Computed values

HSE06 run on Ca2AgO2Cl (space group R-3m) finished: calculated least direct gap = 4.42 eV, calculated band gap with spin-orbit coupling = 4.12 eV
HSE06 run on monoclinic GeSiS₃ (space group #14) finished: calculated least direct gap = 2.90 eV, calculated band gap with spin-orbit coupling = 2.89 eV
HSE06+D3 run on triclinic Rb₁₂As₄Se₁₁ (space group #1) finished: calculated least direct gap = 1.66 eV, calculated band gap with spin-orbit coupling = 1.62 eV, density = 3.87 g/cm³, energy above competing phases = 38 meV/atom
HSE06 run on orthorhombic Rb₂LuHfO₃N (space group #62) finished: calculated least direct gap = 3.91 eV
HSE06 run on orthorhombic Ba₃Cu₂ScInO₅Te₂ (space group #65) finished: calculated least direct gap = 1.95 eV, calculated band gap with spin-orbit coupling = 1.72 eV, density = 6.49 g/cm³, energy above competing phases = -6 meV/atom
HSE06 run on tetragonal HfZrFe₄Si₂ (space group #123) finished: calculated least direct gap = 2.06 eV, calculated band gap with spin-orbit coupling = 2.02 eV
HSE06 run on Ag2Mg3Cd2I12 (space group P2/m) finished: calculated least direct gap = 3.35 eV, density = 4.64 g/cm³, energy above competing phases = 27 meV/atom
HSE06 run on orthorhombic MgSnF₄ (space group #52) finished: calculated least direct gap = 3.94 eV, calculated band gap with spin-orbit coupling = 3.92 eV
HSE06 run on hexagonal CuReCl₄ (space group #194) finished: calculated least direct gap = 1.21 eV, calculated band gap with spin-orbit coupling = 1.03 eV
r2SCAN run on orthorhombic Li₃InN₂ (space group #72) finished: calculated least direct gap = 1.40 eV
r2SCANh run on rhombohedral Y₃AlO₆ (space group #148) finished: calculated least direct gap = 6.16 eV, density = 4.99 g/cm³, energy above competing phases = 62 meV/atom
r2SCAN+rVV10 run on Pb2InTe2I (space group Immm) finished: calculated least direct gap = 0.35 eV
HSE06 run on tetragonal thallium(I) pertechnetate finished: calculated least direct gap = 2.92 eV, calculated band gap with spin-orbit coupling = 2.79 eV
HSE06 run on monoclinic Tl₂BaSiS₄ (space group #14) finished: calculated least direct gap = 3.14 eV, calculated band gap with spin-orbit coupling = 2.83 eV
HSE06 run on HfSn2O6 (space group Pmn21) finished: calculated least direct gap = 3.51 eV, calculated band gap with spin-orbit coupling = 3.51 eV, density = 7.73 g/cm³, energy above competing phases = 13 meV/atom
HSE06 run on AcTaO4 (space group P21/c) finished: calculated least direct gap = 5.22 eV, calculated band gap with spin-orbit coupling = 5.06 eV, density = 9.12 g/cm³, energy above competing phases = 11 meV/atom
HSE06 run on tetragonal Rb₂PdGeO₄ (space group #86) finished: calculated least direct gap = 1.86 eV, calculated band gap with spin-orbit coupling = 1.85 eV
HSE06 run on NaCdBr3 (space group R-3) finished: calculated least direct gap = 4.20 eV, density = 4.18 g/cm³
HSE06 run on tetragonal SrBi₂O₄ (space group #135) finished: calculated least direct gap = 3.68 eV
HSE06 run on monoclinic AgAl₅Te₂Se₆ (space group #5) finished: calculated least direct gap = 2.09 eV, calculated band gap with spin-orbit coupling = 1.97 eV
HSE06 run on monoclinic MgFeSi₂N₄ (space group #7) finished: calculated least direct gap = 3.53 eV
r2SCAN+U run on tetragonal Tl₃Cu₂AlMo₄O₁₆ (space group #122) finished: calculated least direct gap = 2.07 eV
HSE06 run on rhombohedral In₂WN₄ (space group #148) finished: calculated least direct gap = 3.18 eV, calculated band gap with spin-orbit coupling = 3.18 eV, density = 6.70 g/cm³, energy above competing phases = 116 meV/atom
HSE06 run on tetragonal AgInGeS₄ (space group #82) finished: calculated least direct gap = 2.62 eV